monoclinic Ga2AlInSb4 (space group Pm)
functional: GGA-PBE
remark: doubtful: it includes the strain energy of another functional's geometry
energy of mixing from GaAlSb2 and GaInSb2 in the R3m structure: 3.777 meV/atom